Task: estimate the DFT-r2SCAN result for TcRuBiO6 in R3.
Answer: mean atomic volume 13 Å³ per atom

Task: estimate the DFT-HSE06 result for BiYI6 in P312.
Answer: calculated minimum vertical gap between the valence and conduction bands 3.18 eV

Task: estimate the DFT-r2SCAN result for TlCuC2N2 in P4/mmm.
Answer: mean atomic volume 20 Å³ per atom

Task: estimate the PBE linear response result for alpha-MnSe (transition: Néel).
Answer: θ_CW (linear response) -566 K, magnon bandwidth from linear-response theory 32 meV and spin-wave speed c from linear-response exchange parameters 16.9 km s⁻¹
In the lab, it shows a Curie-Weiss temperature of -373 K (α, B1).

Task: estimate the DFT-r2SCAN result for BaPtC4N4 in P4/mmm.
Answer: mean atomic volume 21 Å³ per atom

Task: estimate the DFT-r2SCAN result for Ru6ScGdC2 in Fm-3m.
Answer: site magnetic moment (max.) 7.01 μ_B, saturation magnetic polarisation J_s 0.59 T, magnitude of the spin polarization at the Fermi level 5 % and energetic preference for ferromagnetism over the lowest-lying alternative ordering 2 meV per magnetic atom

Q: What does DFT-r2SCAN give for LiNaF2 in Fd-3m?
A: The mean atomic volume is 10 Å³ per atom.

Task: estimate the r2SCAN+U result for V2SbO6 in P42/mnm (remark: the magnetic order is undecided).
Answer: site magnetic moment (max.) 1.46 μ_B, saturation magnetic polarisation J_s 0.00 T and energetic preference for ferromagnetism over the lowest-lying alternative ordering -1 meV per magnetic atom

Task: estimate the DFT-r2SCAN result for Fe3NiLi4O8 in C2/m.
Answer: ρ 4.47 g/cc

Q: What does r2SCAN+rVV10 give for W10Si20N40Se3 in C2?
A: The ρ is 6.00 g/cc and the cohesion energy is 6.32 eV per atom.

Q: What does r2SCAN+U give for BaFe4O7 in P-31c?
A: The ρ is 4.91 g/cc and the energy above the convex hull of competing phases is -9 meV/atom.

Q: What does DFT-r2SCAN give for Ir2MnV in P4/mmm?
A: The net magnetic moment μ is 0.0 μB/atom.

Task: estimate the DFT-r2SCAN result for Ti2LaLiO6 in R3.
Answer: mean atomic volume 11 Å³ per atom

Task: estimate the DFT-r2SCAN result for Pd2LuGe in Pnma.
Answer: net magnetic moment μ 0.0 μB/atom

Task: estimate the r2SCAN+U result for Ni2TeO6 in P4_2/mnm (remark: the magnetic order is undecided).
Answer: site magnetic moment (max.) 1.20 μ_B, saturation magnetic polarisation J_s 0.26 T, magnitude of the spin polarization at the Fermi level 100 % and energetic preference for ferromagnetism over the lowest-lying alternative ordering 2 meV per magnetic atom

Task: estimate the DFT-r2SCAN result for CdPt3 in Cmmm.
Answer: ρ 18.10 g/cc, cohesion energy 4.77 eV per atom and density of states at the Fermi energy 0.80 per eV per atom

Q: What does DFT-r2SCAN give for Mn2FeAs in Cmcm?
A: The ρ is 7.07 g/cc, the energy above the convex hull of competing phases is 38 meV/atom, the cohesion energy is 3.73 eV per atom and the density of states at the Fermi energy is 0.21 per eV per atom.

Task: estimate the DFT-r2SCAN result for Cr2YSi2 in I4/mmm.
Answer: site magnetic moment (max.) 2.89 μ_B, saturation magnetic polarisation J_s 0.00 T, magnitude of the spin polarization at the Fermi level 0.0 % and energetic preference for ferromagnetism over the lowest-lying alternative ordering -331 meV per magnetic atom

Task: estimate the r2SCAN+U result for VOF2 in Cc (remark: the magnetic order is undecided).
Answer: site magnetic moment (max.) 0.78 μ_B, saturation magnetic polarisation J_s 0.24 T and energetic preference for ferromagnetism over the lowest-lying alternative ordering 0.0 meV per magnetic atom

Task: estimate the r2SCAN+U result for FeK2CsO4 in Fmm2.
Answer: mean atomic volume 19 Å³ per atom

Q: What does DFT-r2SCAN give for MgLi2GeS4 in I-4?
A: The net magnetic moment μ is 0.0 μB/atom.

Task: estimate the r2SCAN+rVV10 result for MnGeTe3 in Cc.
Answer: ρ 5.34 g/cc, energy above the convex hull of competing phases 89 meV/atom and cohesion energy 3.19 eV per atom

Q: What does r2SCANh give for TaAcRa2O6 in I4/m?
A: The calculated electronic band gap is 4.8 eV.

Task: estimate the DFT-r2SCAN result for Ti2NaN3 in Cmc2_1.
Answer: ρ 3.31 g/cc and cohesion energy 5.56 eV per atom